Simulation summary

SrHgO2 [R-3m], (11-20) surface, 11.5 Å film by DFT (r2SCAN) => specific surface energy 0.57 J/m2
InAlPSb [Pmc21], Si substituting for Sb, 1 in 8 by hybrid DFT (HSE06) (remark: doubtful) => substitution energy E_sub 1.22 eV
Al2Te2ClI [Cm], titanium replacing aluminum (Ti_Al) (next to 1 Cl), 1/12 substitution by PET-OMat-S+D3(BJ) (machine-learned potential) => substitution energy E_sub 0.26 eV
cesium hexafluoroaurate (CsAuF6) [R-3] by HISS => theoretical smallest direct gap 5.577 eV
Ga3ZnAu4La2 [P-4m2] by DFT (r2SCAN) => lattice parameter a 4.482 Å, unit-cell parameter c 10.35 Å
TiHfAsP [P-3m1] by hybrid DFT (HSE06) => near-Fermi-level density of states (DOS, window half-width ≈ 0.4 eV) 0.245 states/eV per atom
Ni9Sc2Ba [R-3m], lutetium replacing scandium (Lu_Sc), 12.5% Lu-doped by DFT-PBEsol (remark: doubtful) => net spin magnetisation per cell 3.464 μ_B
Ta2La3N6 [I4/mmm], (101) facet, 4.0 Å thick film by HISS (remark: doubtful: it includes the strain energy of another functional's geometry) => specific surface energy 1.34 J/m2